[HSE06] AlN, Hg_Al, charge +1, spin 1, about Cs symmetry, nucleus: Hg with 4 N at 2.11 to 2.26 Å, part of the defect, 2.26 Å from the atom with the most spin (remark: the isotropic part lacks core polarization): isotropic ¹⁹⁹Hg hyperfine coupling a = -1516 MHz, anisotropic ¹⁹⁹Hg hyperfine constant b (A∥ = a + 2b) = -46.1 MHz